According to r²SCAN, an H on metal at an O vacancy holding one H (charge +1) in amorphous In-Ga oxide (In:Ga = 2:1) (remark: such values missed their lab check, which had only other elements; a learned potential made the glass; some sites aren't minima in HSE06; some sites include a lasting rearrangement of the glass) has an average absolute quadrupolar coupling constant C_Q of H-2, 5 sites bonded to 3 In of 0.036 MHz and an average absolute quadrupolar coupling constant C_Q of H-2, 8 sites bonded to 1 In and 1 Ga of 0.062 MHz.

According to rev-vdW-DF2, the surface reaction SiH2I2_ad → SiHI2_ad + H_ad on Si-terminated NiSi2(111) in the presence of 15.6 coadsorbed Ni per nm² (1.15 nm² of surface per periodic cell) has a Si–H distance in the transition state, breaking bond of 2.42 Å, a TS imaginary mode frequency with a frozen slab (absolute value) of 218 1/cm, a net Bader charge of the adsorbate at the transition state of -0.10 e and a zero-point energy contribution to the forward activation barrier of -0.03 eV.

According to HSE06 ΔSCF on r2SCAN+rVV10 geometries, a C atom (in C4H10Al; bonded to 2 H, C and Al; one of 2 alike) of reacted AlEt3 (split into C4H10AlF (with F from the slab, on F) and C2H5 (on Si)) on β-Si3N4(0001) with 6.0 F and 6.0 NH per nm² (adsorption density 0.67 nm⁻²) (remark: its lab check passed, but had no case like this; other products may be lower) has a binding energy Eb of the carbon 1s level with respect to the vacuum level of the surface without adsorbates (calibrated to one measured line) of 288.63 eV.

At the r2SCAN+rVV10//rev-vdW-DF2 level, the reaction CH3CH2OH* → CH3CHOH* + H* on Ir(111) precovered with 7.8 Cl per nm² (1.03 nm² cell) (remark: not checked against measurements; the layer rearranges into a higher form than its reference, and a lower one may exist; the search may have missed a lower arrangement of the layer) shows a surface reaction energy ΔE, each adsorbate in its own cell of 0.87 eV.

According to harmonic transition-state theory on rev-vdW-DF2, the dissociation of adsorbed HCOOH into adsorbed COOH and H on F-precovered Mo(321) (10.8 F atoms per nm²) (1.11 nm² of surface per periodic cell) (remark: this method missed its lab check on clean surfaces' barriers) has a log10 k_fwd (s⁻¹) at 200 °C of 6.4, a log10 k_fwd (s⁻¹) at 300 °C of 7.4 and a log10 k_fwd (s⁻¹) at 400 °C of 8.1.

At the harmonic transition-state theory on r2SCAN+rVV10//rev-vdW-DF2 level, Ni(tmeda)Cl2* + Si* → Ni(tmeda)Cl* + SiCl* on the Ni(111) surface (tmeda: tetramethylethylenediamine) (remark: the same calculation in rev-vdW-DF2 missed its lab check on barriers; the path may rise further; only an estimate, as no saddle converged) shows a log10 of the forward rate constant in s⁻¹ at 200 °C, per site at unit coverages of 13.0, a log10 of the forward rate constant in s⁻¹ at 300 °C, per site at unit coverages of 13.1, a log10 of the forward rate constant in s⁻¹ at 400 °C, per site at unit coverages of 13.1 and a log10 of the reverse rate constant in s⁻¹ at 300 °C, per site at unit coverages of 4.9.

According to r2SCAN+rVV10, the reaction Ga-O + CH3OH → Ga-OCH3 + H-O of one molecule with one Ga-O bond in amorphous InGaZnO4 (at one 2.01 Å bond picked as typical, with the attacked Ga bonded to 5 O, and the leaving O to 2 Ga and 2 Zn at angles of 89°, 106° and 126° to the bond) (remark: this method missed its lab check on reaction energies; a learned potential made the glass; other bonds change too; the search is unsure in glasses with a metal; the molecule falls apart with no barrier; includes a lasting rearrangement of the glass) has a ΔGr (T = 25 °C, pi = 1 bar for every gas) of 1.98 eV, a ΔGr (T = 400 °C, pi = 1 bar for every gas) of 2.75 eV and a ΔGr (T = 900 °C, pi = 1 bar for every gas) of 3.74 eV.

According to r²SCAN, an O atom (bonded to 1 In and 2 Ga; 3.98 Å from the defect) at interstitial H (charge -1; as H on metal; nearest metals Zn at 1.7 Å, In at 1.8 Å, Ga at 2.8 Å, Ga at 2.9 Å and Ga at 3.4 Å) in amorphous In-Ga-Zn-O (In:Ga:Zn = 1:4:1) (remark: not checked against measurements; a learned potential made the glass; usually not the lowest form at this charge; without the cell's charged background, about 0.2 eV higher per unit of positive charge; with the core hole its sign may differ) has an O 1s XPS binding energy shift (initial-state approximation) referenced to the mean of all O sites in the defect-free film of 0.19 eV and a change in the atom's initial-state O 1s binding energy on introducing the defect of -0.27 eV.